{"formula": "HfZrO4 (HZO)", "sg": "Pc", "case": "H-W pair (H_i–W_Hf), polar orthorhombic phase, Hf and Zr in alternate (001) planes, charge +1, spin 1, about C1 symmetry, nucleus: O with 1 W at 2.07 Å, 2 Zr at 2.15 to 2.28 Å and 1 Hf at 2.23 Å, 2.07 Å from the atom with the most spin", "xc": "PBEsol on HSE06 geometries", "remark": "the sign means little, as η is near 1", "¹⁷O nuclear quadrupole coupling e²Qq/h [MHz]": 1.55}
{"formula": "HfSiO4 (hafnium silicate)", "sg": "I41/amd", "case": "Zn substitutional on Hf (Zn_Hf), charge -1, spin 1/2, about Cs symmetry, nucleus: O with 1 Si at 1.61 Å and 2 Hf at 2.12 to 2.25 Å, 2.67 Å from the atom with the most spin, mean of 2 alike", "xc": "r2SCAN on HSE06 geometries", "remark": "this charge is never the stable one", "¹⁷O nuclear quadrupole coupling e²Qq/h [MHz]": -2.21, "∫(ρ↑ − ρ↓) dV over the atom's Voronoi cell [electrons]": 0.029}